Calculated properties

HF/TFA (260 °C, 20000 Pa); B3LYP-D3(BJ) (remark: the pressure is the additive's, beside 1,000 Pa of HF); helper saddle energy (nitride) -0.45 eV; oxide TS energy (with additive) 0.26 eV